DFT results

WNbLiO6 [P-421m, tetragonal] by HSE06 (on a learned potential's structures, which DFT didn't relax again where its forces were small, with any size correction from that potential's own relaxations, and in HSE06's lattice) → E_m(V_O) for 3D percolation (HSE06) 4.64 eV
SnIn2ZnO6 [Ibca, orthorhombic], ion: O, by: vacancy, directions: 3 by HSE06 (on a learned potential's structures, which DFT didn't relax again where its forces were small, with any size correction from that potential's own relaxations, and in HSE06's lattice) (remark: here with no correction for the supercell's size) → E_m(V_O) for 3D percolation (HSE06) 1.15 eV
Ruddlesden–Popper Sn2Ba3O7, ion: O, by: vacancy, directions: 3 by a search for hops corrected in HSE06 (with a learned potential, which alone relaxed some or all structures) → E_m(V_O) for 3D percolation (HSE06) 2.37 eV
Al2TeO6 [P42/mnm], ion: O, by: vacancy, directions: 3 by HSE06 (on a learned potential's structures, which DFT didn't relax again where its forces were small, with any size correction from that potential's own relaxations, and in HSE06's lattice) (remark: here with no correction for the supercell's size) → E_m(V_O) for 3D percolation (HSE06) 2.48 eV
Nb2Ti2BaO6 [P4/mmm, tetragonal] by HSE06 (on a learned potential's structures, which DFT didn't relax again where its forces were small, with any size correction from that potential's own relaxations, and in HSE06's lattice) → E_m(V_O) for 3D percolation (HSE06) 2.96 eV
LaYO3 [Ibca] by HSE06 (on a learned potential's structures, which DFT didn't relax again where its forces were small, with any size correction from that potential's own relaxations, and in HSE06's lattice) (remark: here with no correction for the supercell's size) → E_m(V_O) for 3D percolation (HSE06) 0.83 eV
double perovskite MoNiBa2O6 [Fm-3m, cubic] by a search for hops corrected in HSE06 (with a learned potential, which alone relaxed some or all structures) → E_m(V_O) for 3D percolation (HSE06) 1.26 eV
cerium(IV) germanate [I41/amd, tetragonal] by HSE06 (on a learned potential's structures, which DFT didn't relax again where its forces were small, with any size correction from that potential's own relaxations, and in HSE06's lattice) (remark: here with no correction for the supercell's size) → E_m(V_O) for 3D percolation (HSE06) 0.81 eV
indium titanate [Pnma, orthorhombic] by a search for hops corrected in HSE06 (with a learned potential, which alone relaxed some or all structures) (remark: here with no correction for the supercell's size) → E_m(V_O) for 3D percolation (HSE06) 1.10 eV
TiSnO4 [Cmmm], ion: O, by: vacancy, directions: 3 by a search for hops corrected in HSE06 (with a learned potential, which alone relaxed some or all structures) (remark: here with no correction for the supercell's size) → E_m(V_O) for 3D percolation (HSE06) 2.00 eV
Sm2Mn2O7 [Fd-3m] by a search for hops corrected in HSE06 (with a learned potential, which alone relaxed some or all structures) (remark: here with no correction for the supercell's size) → E_m(V_O) for 3D percolation (HSE06) 0.85 eV
TiFeSbO6 [P42nm, tetragonal] by HSE06 (on a learned potential's structures, which DFT didn't relax again where its forces were small, with any size correction from that potential's own relaxations, and in HSE06's lattice) (remark: here with no correction for the supercell's size) → E_m(V_O) for 3D percolation (HSE06) 1.73 eV
strontium nickel molybdate [C2/m, monoclinic], ion: O, by: vacancy, directions: 3 by HSE06 (on a learned potential's structures, which DFT didn't relax again where its forces were small, with any size correction from that potential's own relaxations, and in HSE06's lattice) (remark: here with no correction for the supercell's size) → E_m(V_O) for 3D percolation (HSE06) 1.41 eV
InBiO4 [Cmmm, orthorhombic] by a search for hops corrected in HSE06 (with a learned potential, which alone relaxed some or all structures) (remark: here with no correction for the supercell's size) → E_m(V_O) for 3D percolation (HSE06) 1.23 eV
ordered Hf0.875Zr0.125O2 [I-4m2, tetragonal] by a search for hops corrected in HSE06 (with a learned potential, which alone relaxed some or all structures) (remark: here with no correction for the supercell's size) → E_m(V_O) for 3D percolation (HSE06) 0.53 eV
BaTa2O6 [Pbam], ion: O, by: vacancy, directions: 3 by HSE06 (on a learned potential's structures, which DFT didn't relax again where its forces were small, with any size correction from that potential's own relaxations, and in HSE06's lattice) (remark: here with no correction for the supercell's size) → E_m(V_O) for 3D percolation (HSE06) 1.04 eV
Y5V2O12 [P-1] by a search for hops corrected in HSE06 (with a learned potential, which alone relaxed some or all structures) (remark: here with no correction for the supercell's size) → E_m(V_O) for 3D percolation (HSE06) 1.72 eV
orthorhombic lanthanum dititanate [Cmc21, orthorhombic] by HSE06 (on a learned potential's structures, which DFT didn't relax again where its forces were small, with any size correction from that potential's own relaxations, and in HSE06's lattice) (remark: here with no correction for the supercell's size) → E_m(V_O) for 3D percolation (HSE06) 1.77 eV
TiGeO4 [Cmmm, orthorhombic], ion: O, by: vacancy, directions: 3 by a search for hops corrected in HSE06 (with a learned potential, which alone relaxed some or all structures) → E_m(V_O) for 3D percolation (HSE06) 1.46 eV
strontium iron niobate [I4/m, tetragonal], ion: O, by: vacancy, directions: 3 by a search for hops corrected in HSE06 (with a learned potential, which alone relaxed some or all structures) → E_m(V_O) for 3D percolation (HSE06) 0.68 eV
V2TiO4 [Fd-3m, cubic], ion: O, by: vacancy, directions: 3 by a search for hops corrected in HSE06 (with a learned potential, which alone relaxed some or all structures) → E_m(V_O) for 3D percolation (HSE06) 1.84 eV
CaSn(BO3)2 [R-3], ion: O, by: vacancy, directions: 3 by HSE06 (on a learned potential's structures, which DFT didn't relax again where its forces were small, with any size correction from that potential's own relaxations, and in HSE06's lattice) (remark: here with no correction for the supercell's size) → E_m(V_O) for 3D percolation (HSE06) 1.74 eV
TiHf2O6 [Pbcn, orthorhombic], ion: O, by: vacancy, directions: 3 by a search for hops corrected in HSE06 (with a learned potential, which alone relaxed some or all structures) (remark: here with no correction for the supercell's size) → E_m(V_O) for 3D percolation (HSE06) 1.02 eV